DFT results

* tetragonal ordered ZnSe0.5S0.5 (P-4m2): HSE06 computed minimum direct band gap 2.68 eV, computed band gap including spin-orbit coupling 2.58 eV, calculated density 4.67 g/cm3, energy relative to competing phases 11 meV/atom
* Cu2BeGeS4 (I-42m): HSE06 computed minimum direct band gap 1.73 eV, computed band gap including spin-orbit coupling 1.64 eV, calculated density 4.03 g/cm3, energy relative to competing phases 18 meV/atom